Simulation summary

Formula  Case  Theory  γ_surf [J m-2]  lab value
α-quartz silica(0001)  5.5 Å thin film  CHGNet 0.3.0 (machine-learned potential)  2.16  SiO2 (quartz, P3121): mean surface energy = 0.78 J/m² (powder)